NaLuRuH6 (space group F-43m), neutral Lu vacancy, 36-atom cell, from the pure elements by GGA-PBEsol -> E_form 8.73 eV
RuRhCo (space group I4mm), V_Rh⁰ center, 27-atom supercell, elemental reference states by r²SCAN+rVV10 (remark: doubtful: it includes the strain energy of another functional's geometry) -> E_form 2.44 eV
ScCu4P2 (space group P42/mnm), neutral Sc vacancy, 28-atom cell, from the pure elements by optPBE-vdW (remark: doubtful: it includes the strain energy of another functional's geometry) -> E_form 2.92 eV
SbTeBr (space group C2/m), V_Te⁰ center, 36-atom supercell, elemental reference states by HSE06+D3(BJ) (remark: doubtful: it includes the strain energy of another functional's geometry) -> E_form 1.49 eV